{"formula": "Pt2CuAg", "sg": "R3m", "xc": "r2SCAN", "ħω_p [eV]": 7.04, "Fermi-surface rms average of vF [×10⁵ m/s]": 8.55, "ρλ [×10⁻¹⁶ Ω m²]": 8.63, "min. plasma freq. [eV]": 4.91, "largest intraband plasma frequency [eV]": 7.89, "figure of merit ρλ along the optimal transport axis [×10⁻¹⁶ Ω m²]": 6.96}
{"formula": "Ca6Ga5", "sg": "Immm", "xc": "r2SCAN", "ħω_p [eV]": 3.32, "Fermi-surface rms average of vF [×10⁵ m/s]": 4.33, "ρλ [×10⁻¹⁶ Ω m²]": 21.5, "min. plasma freq. [eV]": 2.98, "largest intraband plasma frequency [eV]": 3.68, "figure of merit ρλ along the optimal transport axis [×10⁻¹⁶ Ω m²]": 20.4}
{"formula": "Ni5Cu", "sg": "P4/mmm", "xc": "r2SCAN", "ħω_p [eV]": 6.64, "Fermi-surface rms average of vF [×10⁵ m/s]": 4.07, "ρλ [×10⁻¹⁶ Ω m²]": 6.11, "min. plasma freq. [eV]": 6.45, "largest intraband plasma frequency [eV]": 6.74, "figure of merit ρλ along the optimal transport axis [×10⁻¹⁶ Ω m²]": 5.67}
{"formula": "Co5Cr3O16", "sg": "Cm", "xc": "r²SCAN+U", "ħω_p [eV]": 0.48, "Fermi-surface rms average of vF [×10⁵ m/s]": 0.79, "ρλ [×10⁻¹⁶ Ω m²]": 182, "min. plasma freq. [eV]": 0.25, "largest intraband plasma frequency [eV]": 0.57, "figure of merit ρλ along the optimal transport axis [×10⁻¹⁶ Ω m²]": 130}
{"formula": "V6SnP", "sg": "Pm-3", "xc": "r2SCAN", "ħω_p [eV]": 3.14, "Fermi-surface rms average of vF [×10⁵ m/s]": 2.54, "ρλ [×10⁻¹⁶ Ω m²]": 14.8}
{"formula": "Ba2Zn3Ga4Ge", "sg": "P-4m2", "xc": "r2SCAN", "ħω_p [eV]": 4.11, "Fermi-surface rms average of vF [×10⁵ m/s]": 6.32, "ρλ [×10⁻¹⁶ Ω m²]": 20.0, "min. plasma freq. [eV]": 2.35, "largest intraband plasma frequency [eV]": 4.75, "figure of merit ρλ along the optimal transport axis [×10⁻¹⁶ Ω m²]": 15.2}
{"formula": "Li3Tl", "sg": "Fm-3m", "xc": "r2SCAN", "ħω_p [eV]": 6.76, "Fermi-surface rms average of vF [×10⁵ m/s]": 9.42, "ρλ [×10⁻¹⁶ Ω m²]": 10.3}
{"formula": "La3Ag5Zn6", "sg": "Immm", "xc": "r2SCAN", "ħω_p [eV]": 3.49, "Fermi-surface rms average of vF [×10⁵ m/s]": 4.47, "ρλ [×10⁻¹⁶ Ω m²]": 19.7, "min. plasma freq. [eV]": 3.03, "largest intraband plasma frequency [eV]": 4.25, "figure of merit ρλ along the optimal transport axis [×10⁻¹⁶ Ω m²]": 14.0}